amorphous SiO2 with 4.1 Si-CH3 per nm², recoil ejection of O from the surface, oxygen at a depth of 1.86 Å from the slab's highest atom, attached through 2 O–Si bonds, recoiling perpendicularly outward, 0 K, 1.45 nm² cell by r2SCAN molecular dynamics (remark: not checked against measurements; a learned potential made the glass) -> outward E_kin of O after escape (estimate for 10.5 eV recoil) 0.32 eV, outward E_kin of O after escape (estimate for 13.03 eV recoil) 3.19 eV
clean Ru(0001) surface after addition of 4.0 O/nm², recoil ejection of O from the surface, outermost O atom with 3 O-Ru bonds to the surface, recoil along the outward surface normal, 0.76 nm² cell, 0 K by r2SCAN molecular dynamics (remark: not checked against measurements) -> outward E_kin of O after escape (estimate for 6.472 eV recoil) 0.19 eV, outward E_kin of O after escape (estimate for 8.888 eV recoil) 2.65 eV